DFT results

We ran HSE06+SOC on holes in CaSeF6 in R-3 and found that its Seebeck coefficient at 900 K (doping 1e+18 per cm³) is 818 μV/K, its Seebeck coefficient at 900 K (doping 1e+19 per cm³) is 620 μV/K, its Seebeck coefficient at 900 K (doping 1e+20 per cm³) is 421 μV/K and its Seebeck coefficient at 900 K (doping 1e+21 per cm³) is 221 μV/K.

We ran r²SCAN+SOC on electrons in BaMgO2 in P3121 and found that its Seebeck coefficient at 900 K (doping 1e+18 per cm³) is -539 μV/K, its Seebeck coefficient at 900 K (doping 1e+19 per cm³) is -342 μV/K and its Seebeck coefficient at 900 K (doping 1e+20 per cm³) is -160 μV/K.

We ran r²SCAN+SOC on holes in ZrSe2 in R-3m (remark: The undoped crystal's own electrons and holes change the coefficient by 10 μV/K or more up to 10¹⁹ per cm³ at 600 K and up to 10¹⁹ at 900 K, and the second set's often at heavier doping and lower temperature too. Those values, of which some even have their sign reversed, hang on the gap, and on giving electrons and holes the same relaxation time. r2SCAN usually makes a gap too narrow. HSE06 gives these bands a gap of 0.71 eV) and found that its Seebeck coefficient at 900 K (doping 1e+18 per cm³) is -22 μV/K, its Seebeck coefficient at 900 K (doping 1e+19 per cm³) is 124 μV/K, its Seebeck coefficient at 900 K (doping 1e+20 per cm³) is 237 μV/K and its Seebeck coefficient at 900 K (doping 1e+21 per cm³) is 97 μV/K.

We ran r²SCAN+SOC on electrons in Sr2Mg2P3 in C2/m (remark: The undoped crystal's own electrons and holes change the coefficient by 10 μV/K or more up to 10¹⁹ per cm³ at 900 K, and the second set's often at heavier doping and lower temperature too. Those values hang on the gap, and on giving electrons and holes the same relaxation time. r2SCAN usually makes a gap too narrow. HSE06 gives these bands a gap of 1.10 eV) and found that its Seebeck coefficient at 900 K (doping 1e+18 per cm³) is -206 μV/K, its Seebeck coefficient at 900 K (doping 1e+19 per cm³) is -409 μV/K, its Seebeck coefficient at 900 K (doping 1e+20 per cm³) is -234 μV/K and its Seebeck coefficient at 900 K (doping 1e+21 per cm³) is -64 μV/K.

We ran r²SCAN+SOC on positive charge carriers (holes) in HoB<sub>2</sub>C<sub>2</sub> in P4/mbm (remark: The undoped crystal's own electrons and holes change the coefficient by 10 μV/K or more up to 10²¹ per cm³ at 300 K, up to 10²¹ at 600 K and up to 10²¹ at 900 K, and the second set's often at heavier doping and lower temperature too. Those values, of which some even have their sign reversed, hang on the overlap, and on giving electrons and holes the same relaxation time. r2SCAN can close a real gap. In the DFT code and without spin-orbit coupling, HSE06 gives these bands no gap) and found that its Seebeck coefficient at 900 K (doping 1e+18 per cm³) is -13 μV/K, its Seebeck coefficient at 900 K (doping 1e+19 per cm³) is -13 μV/K, its Seebeck coefficient at 900 K (doping 1e+20 per cm³) is -13 μV/K and its Seebeck coefficient at 900 K (doping 1e+21 per cm³) is -14 μV/K.

We ran HSE06+SOC on electrons in C20H12FeN8Pt in P-1 (remark: The electrons are so heavy that they may hop rather than move in bands, which the calculation assumes) and found that its Seebeck coefficient at 900 K (doping 1e+18 per cm³) is -740 μV/K, its Seebeck coefficient at 900 K (doping 1e+19 per cm³) is -542 μV/K, its Seebeck coefficient at 900 K (doping 1e+20 per cm³) is -342 μV/K and its Seebeck coefficient at 900 K (doping 1e+21 per cm³) is -128 μV/K.

We ran HSE06+SOC on conduction-band electrons in wurtzite boron monophosphide and found that its Seebeck coefficient at 900 K (doping 1e+18 per cm³) is -624 μV/K, its Seebeck coefficient at 900 K (doping 1e+19 per cm³) is -428 μV/K, its Seebeck coefficient at 900 K (doping 1e+20 per cm³) is -251 μV/K and its Seebeck coefficient at 900 K (doping 1e+21 per cm³) is -118 μV/K.

When electrons in Li3Ag2Ge3 in Pn-3m is calculated with r²SCAN+SOC (remark: The undoped crystal's own electrons and holes change the coefficient by 10 μV/K or more up to 10²¹ per cm³ at 300 K, up to 10²¹ at 600 K and up to 10²¹ at 900 K, and the second set's often at heavier doping and lower temperature too. Those values hang on the overlap, and on giving electrons and holes the same relaxation time. r2SCAN can close a real gap. HSE06 gives these bands no gap), the Seebeck coefficient at 900 K (doping 1e+18 per cm³) is -19 μV/K, the Seebeck coefficient at 900 K (doping 1e+19 per cm³) is -19 μV/K, the Seebeck coefficient at 900 K (doping 1e+20 per cm³) is -20 μV/K and the Seebeck coefficient at 900 K (doping 1e+21 per cm³) is -30 μV/K.

When conduction-band electrons in BiMgO<sub>3</sub> in P2<sub>1</sub>/c is calculated with HSE06+SOC, the Seebeck coefficient at 900 K (doping 1e+18 per cm³) is -708 μV/K, the Seebeck coefficient at 900 K (doping 1e+19 per cm³) is -511 μV/K, the Seebeck coefficient at 900 K (doping 1e+20 per cm³) is -321 μV/K and the Seebeck coefficient at 900 K (doping 1e+21 per cm³) is -166 μV/K.

When conduction-band electrons in SrB<sub>2</sub>S<sub>4</sub> in P2<sub>1</sub>/c is calculated with r²SCAN+SOC, the Seebeck coefficient at 900 K (doping 1e+18 per cm³) is -744 μV/K, the Seebeck coefficient at 900 K (doping 1e+19 per cm³) is -545 μV/K, the Seebeck coefficient at 900 K (doping 1e+20 per cm³) is -347 μV/K and the Seebeck coefficient at 900 K (doping 1e+21 per cm³) is -152 μV/K.

We ran HSE06+SOC on positive charge carriers (holes) in K<sub>3</sub>CaHP<sub>2</sub>O<sub>8</sub> in C2/m and found that its Seebeck coefficient at 900 K (doping 1e+18 per cm³) is 842 μV/K, its Seebeck coefficient at 900 K (doping 1e+19 per cm³) is 644 μV/K, its Seebeck coefficient at 900 K (doping 1e+20 per cm³) is 446 μV/K and its Seebeck coefficient at 900 K (doping 1e+21 per cm³) is 254 μV/K.

When conduction-band electrons in Mg<sub>2</sub>ZnN<sub>2</sub> in I4/mmm is calculated with r²SCAN+SOC (remark: The undoped crystal's own electrons and holes change the coefficient by 10 μV/K or more up to 10¹⁸ per cm³ at 600 K and up to 10¹⁹ at 900 K, and the second set's often at heavier doping and lower temperature too. Those values hang on the gap, and on giving electrons and holes the same relaxation time. r2SCAN usually makes a gap too narrow. HSE06 gives these bands a gap of 1.33 eV), the Seebeck coefficient at 900 K (doping 1e+18 per cm³) is -190 μV/K, the Seebeck coefficient at 900 K (doping 1e+19 per cm³) is -380 μV/K, the Seebeck coefficient at 900 K (doping 1e+20 per cm³) is -268 μV/K and the Seebeck coefficient at 900 K (doping 1e+21 per cm³) is -108 μV/K.

We ran r²SCAN+SOC on positive charge carriers (holes) in Rb<sub>2</sub>TeSe<sub>4</sub> in C2/m (remark: The undoped crystal's own electrons and holes change the coefficient by 10 μV/K or more up to 10¹⁸ per cm³ at 900 K, and the second set's often at heavier doping and lower temperature too. Those values hang on the gap, and on giving electrons and holes the same relaxation time. r2SCAN usually makes a gap too narrow. HSE06 gives these bands a gap of 1.62 eV) and found that its Seebeck coefficient at 900 K (doping 1e+18 per cm³) is 552 μV/K, its Seebeck coefficient at 900 K (doping 1e+19 per cm³) is 546 μV/K, its Seebeck coefficient at 900 K (doping 1e+20 per cm³) is 351 μV/K and its Seebeck coefficient at 900 K (doping 1e+21 per cm³) is 159 μV/K.

We ran r²SCAN+SOC on positive charge carriers (holes) in CsAg(NO<sub>3</sub>)<sub>2</sub> in C2/m (remark: The holes are so heavy that they may hop rather than move in bands, which the calculation assumes) and found that its Seebeck coefficient at 900 K (doping 1e+18 per cm³) is 848 μV/K, its Seebeck coefficient at 900 K (doping 1e+19 per cm³) is 650 μV/K, its Seebeck coefficient at 900 K (doping 1e+20 per cm³) is 451 μV/K and its Seebeck coefficient at 900 K (doping 1e+21 per cm³) is 251 μV/K.

We ran HSE06+SOC on conduction-band electrons in cubic perovskite caesium magnesium fluoride and found that its Seebeck coefficient at 900 K (doping 1e+18 per cm³) is -530 μV/K, its Seebeck coefficient at 900 K (doping 1e+19 per cm³) is -334 μV/K and its Seebeck coefficient at 900 K (doping 1e+20 per cm³) is -153 μV/K.

We ran r²SCAN+SOC on positive charge carriers (holes) in barium metavanadate in C222 and found that its Seebeck coefficient at 900 K (doping 1e+18 per cm³) is 765 μV/K, its Seebeck coefficient at 900 K (doping 1e+19 per cm³) is 567 μV/K, its Seebeck coefficient at 900 K (doping 1e+20 per cm³) is 369 μV/K and its Seebeck coefficient at 900 K (doping 1e+21 per cm³) is 172 μV/K.

When conduction-band electrons in high-barium disilicate is calculated with r²SCAN+SOC, the Seebeck coefficient at 900 K (doping 1e+18 per cm³) is -541 μV/K, the Seebeck coefficient at 900 K (doping 1e+19 per cm³) is -344 μV/K and the Seebeck coefficient at 900 K (doping 1e+20 per cm³) is -158 μV/K.

We ran HSE06+SOC on positive charge carriers (holes) in BaCaCr<sub>2</sub>O<sub>8</sub> in P-3m1 and found that its Seebeck coefficient at 900 K (doping 1e+18 per cm³) is 775 μV/K, its Seebeck coefficient at 900 K (doping 1e+19 per cm³) is 577 μV/K, its Seebeck coefficient at 900 K (doping 1e+20 per cm³) is 379 μV/K and its Seebeck coefficient at 900 K (doping 1e+21 per cm³) is 184 μV/K.

We ran r²SCAN+SOC on conduction-band electrons in BaCa<sub>2</sub>V<sub>2</sub>O<sub>8</sub> in R-3 (remark: The electrons are so heavy that they may hop rather than move in bands, which the calculation assumes) and found that its Seebeck coefficient at 900 K (doping 1e+18 per cm³) is -864 μV/K, its Seebeck coefficient at 900 K (doping 1e+19 per cm³) is -665 μV/K, its Seebeck coefficient at 900 K (doping 1e+20 per cm³) is -467 μV/K and its Seebeck coefficient at 900 K (doping 1e+21 per cm³) is -268 μV/K.

When positive charge carriers (holes) in CaIrO3-type magnesium metasilicate is calculated with HSE06+SOC, the Seebeck coefficient at 900 K (doping 1e+18 per cm³) is 896 μV/K, the Seebeck coefficient at 900 K (doping 1e+19 per cm³) is 698 μV/K, the Seebeck coefficient at 900 K (doping 1e+20 per cm³) is 499 μV/K and the Seebeck coefficient at 900 K (doping 1e+21 per cm³) is 302 μV/K.

When conduction-band electrons in zinc hexathiohypodiphosphate in C2/m is calculated with HSE06+SOC, the Seebeck coefficient at 900 K (doping 1e+18 per cm³) is -584 μV/K, the Seebeck coefficient at 900 K (doping 1e+19 per cm³) is -390 μV/K, the Seebeck coefficient at 900 K (doping 1e+20 per cm³) is -235 μV/K and the Seebeck coefficient at 900 K (doping 1e+21 per cm³) is -150 μV/K.

We ran HSE06+SOC on conduction-band electrons in tungsten dioxydifluoride in Pmc2<sub>1</sub> and found that its Seebeck coefficient at 900 K (doping 1e+18 per cm³) is -646 μV/K, its Seebeck coefficient at 900 K (doping 1e+19 per cm³) is -447 μV/K, its Seebeck coefficient at 900 K (doping 1e+20 per cm³) is -249 μV/K and its Seebeck coefficient at 900 K (doping 1e+21 per cm³) is -68 μV/K.

We ran r²SCAN+SOC on positive charge carriers (holes) in Na<sub>3</sub>BiO<sub>4</sub> in P2/c (remark: The holes are so heavy that they may hop rather than move in bands, which the calculation assumes) and found that its Seebeck coefficient at 900 K (doping 1e+18 per cm³) is 866 μV/K, its Seebeck coefficient at 900 K (doping 1e+19 per cm³) is 672 μV/K, its Seebeck coefficient at 900 K (doping 1e+20 per cm³) is 473 μV/K and its Seebeck coefficient at 900 K (doping 1e+21 per cm³) is 276 μV/K.

We ran r²SCAN+SOC on conduction-band electrons in InGa<sub>2</sub>As<sub>3</sub> in Cc (remark: The undoped crystal's own electrons and holes change the coefficient by 10 μV/K or more up to 10¹⁸ per cm³ at 900 K, and the second set's often at heavier doping and lower temperature too. Those values hang on the gap, and on giving electrons and holes the same relaxation time. r2SCAN usually makes a gap too narrow. HSE06 gives these bands a gap of 0.91 eV) and found that its Seebeck coefficient at 900 K (doping 1e+18 per cm³) is -246 μV/K and its Seebeck coefficient at 900 K (doping 1e+19 per cm³) is -122 μV/K.